Calculated properties

Q: What does HSE06+D3(BJ)//r2SCAN+rVV10 give for Re 4-mer on Si(111) with a complete CH3 termination of one CH3 on every top Si atom (lowest form found, unreacted with the surface) (remark: the same calculation in r2SCAN+rVV10 missed its lab check; may include a change of the surface itself; rests on an intact structure that is metastable against reacting with the surface)?
A: The binding energy per atom against isolated adatoms (positive if bound) is 2.39 eV and the energy to split into adsorbed clusters of 2 and 2 atoms is 5.17 eV.

Q: What does DFT (PBEsol) give for a 6-atom Sb cluster on TiN(111), with a full layer of O in the places of the next N (lowest form found, unreacted with the surface) (remark: the same calculation in r2SCAN+rVV10 missed its lab check; an idealized termination)?
A: The binding energy per atom against isolated adatoms (positive if bound) is 1.67 eV, the energy to detach one atom as an isolated adatom is 1.62 eV, the binding energy per atom against free atoms (positive if bound) is 2.71 eV, the energy to split into adsorbed clusters of 4 and 2 atoms is 1.65 eV and the energy to split into adsorbed clusters of 3 and 3 atoms is 1.33 eV.